DFT results

SCAN gives FeRh2Al3 intermetallic (#123) a DOS near EF (about ±0.2 eV) of 0.297 states/eV per atom.
v2-sregTM gives AsCaHMn (#129) (pressurized to 10 GPa) a DOS near EF (about ±0.2 eV) of 0.323 states/eV per atom, a degree of spin polarisation around EF of -22.81 % and a maximum spin magnetic moment on a single atom of 1.853 μ_B.
r2SCAN gives palladium gallium bromide (PdGaBr6) (#2) a DOS near EF (about ±0.2 eV) of 0.612 states/eV per atom.
HSE06 gives NbCo2B4 (Immm) a DOS near EF (about ±0.2 eV) of 0.190 states/eV per atom.
r2SCAN predicts that iron nickel sulfide (FeNi3S4) (#215) (under biaxial strain of +3% in the (001) plane, other dimensions fixed) has a DOS near EF (about ±0.2 eV) of 0.531 states/eV per atom, a degree of spin polarisation around EF of 54.81 % and a maximum spin magnetic moment on a single atom of 2.077 μ_B.
r2SCAN predicts that CrMnAs2 (Pmn21) has a DOS near EF (about ±0.2 eV) of 0.560 states/eV per atom, a degree of spin polarisation around EF of -29.47 % and a maximum spin magnetic moment on a single atom of 2.545 μ_B.
r2SCAN gives ruthenium rhodium silicide (RuRh4Si5) (#65) a DOS near EF (about ±0.2 eV) of 0.574 states/eV per atom.
r2SCAN+SOC gives chromium nitride (Cr4N) (#221) a DOS near EF (about ±0.2 eV) of 1.225 states/eV per atom.
PBEsol predicts that yttrium zirconium iron germanide (YZrFeGe2) (#12) has a DOS near EF (about ±0.2 eV) of 0.702 states/eV per atom.
r2SCAN-L gives antiperovskite InNSc3 (#221) (-1.2% isotropic strain within the (111) plane) a DOS near EF (about ±0.2 eV) of 0.494 states/eV per atom, an energy relative to the unstrained structure of 4.725 meV per atom and a direction-averaged in-plane stress σip (positive for tension) of -3.228 GPa.
PBEsol gives ZrPtSi3 (P2/m) (on the lattice of ZrNiSi3) a DOS near EF (about ±0.2 eV) of 0.218 states/eV per atom.
optB86b-vdW predicts that Zr3O (P6322) (+1% biaxial strain in the (0001) plane, other dimensions held) has a DOS near EF (about ±0.2 eV) of 0.734 states/eV per atom.
LDA gives CrFe5Al2 intermetallic (#139) (-1.2% uniaxial deformation along [001]) a DOS near EF (about ±0.2 eV) of 0.951 states/eV per atom, a degree of spin polarisation around EF of 33.79 %, a maximum spin magnetic moment on a single atom of 2.078 μ_B, an E_MCA (positive: easy axis, negative: easy plane) of -0.010 meV per atom, a MAE density (easy axis if positive) of -0.152 MJ/m³ and an orbital part of the moment on the most strongly magnetic element of 0.018 μ_B.
HSE12+SOC predicts that HfCdMg2 intermetallic (#123) (constrained to the TiCdMg2 lattice) has a DOS near EF (about ±0.2 eV) of 0.383 states/eV per atom and a mean carrier speed at the Fermi energy of 6.801 10⁵ m/s.
r2SCAN predicts that CrPS3 (#12) has a DOS near EF (about ±0.2 eV) of 0.311 states/eV per atom, a degree of spin polarisation around EF of 37.48 % and a maximum spin magnetic moment on a single atom of 3.111 μ_B.
HSE06 gives cesium thulium oxide (CsTmO2) (#166) a DOS near EF (about ±0.2 eV) of 0.805 states/eV per atom, a degree of spin polarisation around EF of -100 % and a maximum spin magnetic moment on a single atom of 1.944 μ_B.